Simulation summary

At the DFT (PBEsol) level, La$_{6}$SbPSe$_{4}$ (C2/m, #12) shows a lowest zone-center optical phonon frequency (negative if imaginary) of 77.65 1/cm. According to hybrid DFT (HSE06), B2 CoAl (under +1.2% shear between [110] and [001]) has a lowest zone-center optical phonon frequency (negative if imaginary) of 332.5 1/cm. At the PET-OMat-S (machine-learned potential) level, TiPSe (Immm, #71) (lattice parameters set to ZrPSe values) shows a lowest zone-center optical phonon frequency (negative if imaginary) of 43.52 1/cm. At the r2SCAN+D4 level, Bi$_{2}$SO$_{6}$ (Ccce, #68) shows a lowest zone-center optical phonon frequency (negative if imaginary) of -25.79 1/cm, a ⟨ε$_{∞}$⟩ of 4.795 and a n$_{∞}$ (orientational average) of 2.190. At the GFN1-xTB (tight binding) level, Pb5Se3Te2 (Immm) (at 2 GPa) shows a lowest zone-center optical phonon frequency (negative if imaginary) of -63.49 1/cm. According to PET-OMAD-S (machine-learned potential), La4O (Pm-3m) has a lowest zone-center optical phonon frequency (negative if imaginary) of 37.87 1/cm. At the MACE-MPA-0 (machine-learned potential) level, YScInN$_{3}$ (P2/m, #10) shows a lowest zone-center optical phonon frequency (negative if imaginary) of 79.36 1/cm. At the MACE-MPA-0 (machine-learned potential) level, MgAu4Sn (F-43m) shows a lowest zone-center optical phonon frequency (negative if imaginary) of -48.18 1/cm. At the DFT (PBEsol) level, Cd4Al (Immm) shows a lowest zone-center optical phonon frequency (negative if imaginary) of 45.88 1/cm. At the r2SCAN+rVV10 level, Cd$_{2}$ICl$_{3}$ (Cm, #8) shows a lowest zone-center optical phonon frequency (negative if imaginary) of 17.32 1/cm. At the PET-OMAD-S (machine-learned potential) level, ordered Sr0.5Ca0.5C2N2S2 (C2, #5) shows a lowest zone-center optical phonon frequency (negative if imaginary) of 50.54 1/cm. At the hybrid DFT (HSE06) level, Pt$_{3}$Rh (Pm$\bar{3}$m, #221) (2 GPa) shows a lowest zone-center optical phonon frequency (negative if imaginary) of 135.9 1/cm.